| Compound | System | Functional | Remark | Result |
|---|---|---|---|---|
| (111) face of silicon with one hydrogen atom chemisorbed on each outermost atom | band of the antisymmetric C-H stretch of CH3 bonded to Si (6 modes per cell) at the reacting site after the step Si-H* + SiMe3(NMe2) → Si-SiMe3* + HNMe2, 1.2 nm² cell | PBEsol | not checked against measurements; the product may have lower forms; rough, from few k-points | infrared band strength per cell, summed over the two in-plane axes 24 km/mol |
| hydroxylated monoclinic HfO2(-111), with 2.3 terminal OH and 2.3 bridging OH per nm² | band of the bend of OH bonded to two Hf (the highest in wavenumber of 5 such; one mode per cell) at the reacting site before the step O-H* + O-HfCl3* → (O)2HfCl2* + HCl (earlier: HfCl4 binds at O-H and loses Cl as HCl), 1.3 nm² cell | rev-vdW-DF2 | not checked against measurements | infrared intensity I_⊥ (per cell, field perpendicular to the surface plane) 0.7 km/mol |
| amorphous SiO2 with a surface OH density of 4.1 nm⁻² | band of the Hf-N stretch of N bonded to two C and Hf (mixed with the rock of CH3 bonded to C; 2 modes per cell) at the reacting site after the step O-H* + O-Hf(NEtMe)3* → (O)2Hf(NEtMe)2* + HNEtMe (earlier: Hf(NEtMe)4 binds at O-H and loses NEtMe as HNEtMe), 1.5 nm² cell | rev-vdW-DF2 | not checked against measurements; one small patch, and a learned potential made the glass; the product may have lower forms | infrared intensity I_⊥ (per cell, field perpendicular to the surface plane) 9.9 km/mol |
| β-Si3N4(0001) surface terminated with 6.0 NH2 and 6.0 NH per nm² | band of the N-H stretch of hydrogen-bonded NH bonded to two Si (one mode per cell) at the reacting site after the step N-H* + SiMe3(NMe2) → N-SiMe2(NMe2)* + CH4, 1.5 nm² cell | PBEsol | not checked against measurements; the product may have lower forms | infrared intensity I_⊥ (per cell, field perpendicular to the surface plane) 66 km/mol |
| 2×1-reconstructed (001) face of Si0.5Ge0.5 otherwise covered with hydrogen | band of the antisymmetric deformation of SiH3 bonded to Si (4 modes per cell) at the reacting site after the step Si2H6(g) → SiH3* + SiH3* (at the two atoms of one dimer (bare Si and bare Si)), 2.5 nm² cell | r²SCAN+rVV10 | not checked against measurements; this method's intensities are noisy on Si and Ge, and weak ones by twofold or more; the product may have lower forms | infrared intensity I_⊥ (per cell, field perpendicular to the surface plane) 4.3 km/mol |
| bare Ge(001)-2×1 | band of the Si-H stretch of SiH3 bonded to Si (the higher in wavenumber of 2 such; one mode per cell) at the reacting site after the step Si2H6(g) → Si2H5* + H* (at neighbouring atoms of two dimers in one row (bare Ge and bare Ge)), 2.6 nm² cell | PBEsol | not checked against measurements; the product may have lower forms; rough, from few k-points | infrared band strength per cell, summed over the two in-plane axes 41 km/mol |
| hydroxylated bixbyite-phase In2O3(111) with 3.4 × 10¹⁴ bridging OH per cm² | band of the bend of OH bonded to two In (one mode per cell) at the reacting site before the step O-H* + HfCl4 → O-HfCl3* + HCl, 1.8 nm² cell | rev-vdW-DF2 | not checked against measurements | infrared intensity I_⊥ (per cell, field perpendicular to the surface plane) 0.1 km/mol |
| bare (0001)-oriented Ru | band of the Al-Cl stretch of Cl bonded to Al and Ru (one mode per cell) at the reacting site after the step AlCl3 → AlCl2* + Cl*, 1.0 nm² cell | rev-vdW-DF2 | not checked against measurements; the product may have lower forms | infrared intensity I_⊥ (per cell, field perpendicular to the surface plane) 5.0 km/mol |
| AlN(10-10) with all Al on-top sites singly occupied by NH2 and all N on-top sites by H | band of the Al-N stretch of NH2 bonded to Al (mixed with the rock of NH2 bonded to Al; motion of the slab's own bonds; the higher in wavenumber of 2 such; one mode per cell) at the reacting site before the step N-H* + MoO2Cl2 → N-MoO2Cl* + HCl, 0.9 nm² cell | rev-vdW-DF2 | not checked against measurements | infrared intensity I_⊥ (per cell, field perpendicular to the surface plane) 2.8 km/mol |